Q: What does PBEsol give for the band of the rock of CH3 bonded to Si (mixed with the antisymmetric Si-C stretch of CH3 bonded to Si; the 3rd highest in wavenumber of 3 such; one mode per cell) at the reacting site before the step O-H* + O-SiMe2(NMe2)* → (O)2SiMe2* + HNMe2 (earlier: SiMe2(NMe2)2 binds at O-H and loses NMe2 as HNMe2) on a-SiO2 terminated by OH at an areal density of 4.1 nm⁻² (A_cell = 1.5 nm²) (remark: not checked against measurements; one small patch, and a learned potential made the glass; rough, from few k-points)?
A: The sum of the two in-plane components of the infrared intensity per cell is 0.2 km/mol.